First-principles data

Compound  Symmetry  Method  Result
Y6Ge3TeS2  C2/m  DFT-HSE06  computed band-gap energy (incl. SOC) 0.00 eV
rhombohedral YGa3  R-3m, #166  DFT-r2SCAN  Bader volume averaged over Y sites 15.8 Å^3; Bader volume averaged over Ga sites 20.3 Å^3
monoclinic Bi2MgAlO6  P21/c, #14  DFT-r2SCAN  Vzz at the Bi nucleus -14.5 ×10²¹ V/m²; EFG asymmetry parameter η at the Bi site 0.26; size of the Bi NMR quadrupolar coupling CQ 148 MHz; highest Bi NQR frequency 24.6 MHz; Vzz at the Mg nucleus 0.34 ×10²¹ V/m²; EFG asymmetry parameter η at the Mg site 0.96
Hf3Ni2Cu3  P-62m  DFT-r2SCAN  unscreened free-carrier plasma energy ħω_p 3.75 eV; lowest principal unscreened plasma frequency 2.86 eV; lowest plasmon frequency 15.72 eV; plasmonic quality factor −ε1/ε2 at 633 nm 0.05; solar absorptivity of the opaque material 40 %; visible transmittance T_vis at a film thickness of 10 nm 27 %
orthorhombic ScRhSn2  Cmcm, #63  DFT-r2SCAN  average QTAIM charge of Sc 1.52 e; average QTAIM charge of Rh -1.24 e; average QTAIM charge of Sn -0.14 e
hexagonal Nb6FeGa2  P-62m, #189  DFT-r2SCAN  bulk elastic modulus 172 GPa
monoclinic SrPt2SnSb  P21/m, #11  DFT-r2SCAN  absorption cross section per unit volume of a small sphere in water from 400 to 700 nm 27 μm²/μm³; absorption cross section per unit volume of a small sphere in water from 700 to 1350 nm 6.4 μm²/μm³
tetragonal YbRuRhGe2  I-4m2, #119  DFT-r2SCAN  volume magnetization μ0M 0.026 T; spin polarization at EF -53 %
cubic RhSi64  P-43m, #215  DFT-HSE06  maximum magnitude of the atomic-sphere moment μ(Rh) 0.43 μ_B
monoclinic HAs2PO6  P21/c, #14  r2SCAN+rVV10  number of 1s electrons per hydrogen atom in filled states 0.3; mean energy of the filled hydrogen 1s states measured from the valence band edge -6.38 eV; number of 4s electrons per arsenic atom in filled states 1.5; mean energy of the filled arsenic 4s states measured from the valence band edge -6.92 eV; number of 4p electrons per arsenic atom in filled states 1.7; mean energy of the filled arsenic 4p states measured from the valence band edge -3.96 eV
orthorhombic LaCoSb  Cmcm, #63  DFT-r2SCAN  maximum sphere-projected spin moment 1.58 μ_B
MoP4O12  P-1  r2SCAN+U  a-axis hole mass mh,a 48 m₀
tetragonal La2Pt4GeAs3  P-4m2, #115  DFT-r2SCAN  number of 4s electrons per germanium atom in filled states 1.5; centre of gravity of the occupied Ge 4s states with respect to the Fermi energy -8.86 eV; number of 4p electrons per germanium atom in filled states 2.7; centre of gravity of the occupied Ge 4p states with respect to the Fermi energy -3.80 eV; number of 4s electrons per arsenic atom in filled states 1.6; centre of gravity of the occupied As 4s states with respect to the Fermi energy -11.91 eV
TaNb12Rh3  Pmmm  DFT-r2SCAN  enthalpy of formation -0.23 eV atom⁻¹
K3HSe2O8  C2/c  DFT-r2SCAN  bulk elastic modulus 26 GPa
monoclinic Cs3CeBi2S6  C2/m, #12  r2SCAN+rVV10  Vzz at the Bi nucleus -1.38 ×10²¹ V/m²; EFG asymmetry parameter η at the Bi site 0.03; size of the Bi NMR quadrupolar coupling CQ 14.1 MHz; highest Bi NQR frequency 2.35 MHz